DFT results

Within DFT-PBEsol, the (210) twin boundary in C54 TiSi2 (axes ordered a < b < c) (remark: not checked against measurements) is found to have a work of separation into two free surfaces of 2.99 J m-2. Within r²SCAN on r²SCAN+rVV10 geometries, a free-standing (110) slab of tetragonal (P42/nmc) HfO2 with 6 cation layers (3.6 x 3.6 x 5.2 Å reference cell for hkl, uncovered surfaces, symmetry kept fixed) (remark: not checked against measurements) is found to have a bulk energy of the parent phase with respect to monoclinic P21/c bulk of 147.5 meV per cation. gaseous ClO3 (name: chlorine trioxide) was studied in ωB97X-D3(BJ), where its Cl(center)–O(ligand) distance equals 1.439 Å and its bond angle ∠(O–Cl–O) equals 114 °. Within r²SCAN + Boltzmann transport with a constant mean free path, PdAl2 (Fm-3m) (r2SCAN structure) (remark: this method missed its lab check) is found to have a 295 K Hall concentration (unsigned, from the mean Hall coefficient) of 11.7 ×10²² cm⁻³ and a Hall mobility at 295 K divided by the mean free path in nm of 0.680 cm²/Vs. gaseous GaC4H13N2 in the saturated vapor over solid Ga2(C2H7N2)2(Me)4 (C2H7N2 has SMILES CN(C)[NH-]) (molecular crystal, space group P-1, 1 formula unit per primitive cell) was studied in rev-vdW-DF2 (remark: this method missed its lab check on differences between like compounds; melting and decomposition are ignored; this method overstates metal-organics' vapor pressures, on average over tenfold; this functional's sublimation energies depend on the pseudopotentials), where its mole fraction at T(P_vap = 1 Torr) equals 1.2e-05. Within ωB97M-V//ωB97X-D3(BJ), the gas-phase dissociation TiCl(OMe)2⁺ → TiCl(OMe)⁺ + OCH3 (remark: not checked against measurements; unsure, as CCSD(T) disagrees) is found to have an energy change on dissociation at 0 K of 4.13 eV. Within harmonic transition-state theory on r²SCAN+rVV10//rev-vdW-DF2, the reaction RhCp(CO)2* + H* → Rh(CO)2* + CpH* on Al/Rh-terminated RhAl(110) (remark: the same calculation in rev-vdW-DF2 missed its lab check on barriers; the saddle has no imaginary mode on a rigid slab; the saddle is only one stage's, and another may be higher; the barrier may be too low, as DFT didn't follow the whole path; DFT didn't follow the whole path) is found to have a log10 of the site-normalized forward rate constant in s⁻¹ at unit coverages, 200 °C of -0.5, a log10 of the site-normalized forward rate constant in s⁻¹ at unit coverages, 300 °C of 1.9, a log10 of the site-normalized forward rate constant in s⁻¹ at unit coverages, 400 °C of 3.5 and a log10 of the site-normalized backward rate constant in s⁻¹ at unit coverages, 300 °C of -0.8. Interstitial nitrogen (N(i)) in α-quartz O2Si (P3221, no. 154) (charge 0, spin 1/2, about C1 symmetry, nucleus: N with 1 O at 1.31 Å and 2 Si at 1.74 Å, part of the defect, 1.31 Å from the atom with the most spin) was studied in hybrid DFT (HSE06), where its p-projected spin magnetization within the atom's PAW sphere equals 0.226 electrons. acac adsorbed on Al/Ni-terminated NiAl(110) (acac: acetylacetonate) was studied in rev-vdW-DF2, where its shortest O–Al bond length between adsorbate and surface equals 1.83 Å, its longest C–C bond in the adsorbed species equals 1.50 Å and its length of the C–O bond in the adsorbed state equals 1.29 Å. Within r²SCAN+rVV10, the reaction SiH3(NSi2H6) → SiH2(NSi2H6)* + H* at a full inhibitor layer of aniline (bound by aniline → C6H6N* + ½ H2; 2.0 per nm²) on clean W(110) surface (surface cell area 1.48 nm²) (remark: not checked against measurements; other bonds change too) is found to have a reaction energy to the adsorbed products, relative to the separated reactants of -4.18 eV. Within RPBE//rev-vdW-DF2, the decomposition of chemisorbed or physisorbed CH2OH to surface-bound HCHO and H on Al/Sc-terminated Al3Sc(111) is found to have a reaction barrier measured from the adsorbed reactant of 0.62 eV. Reacted GaCl3 (split into ClGa (on Ru) and 2 × Cl (on Ru)) on Ru(0001), with a quarter layer of O in hcp hollows (2×2) (coverage 0.99 per nm²) was studied in r²SCAN on r²SCAN+rVV10 geometries (remark: other products may be lower), where its work function after adsorption equals 5.42 eV.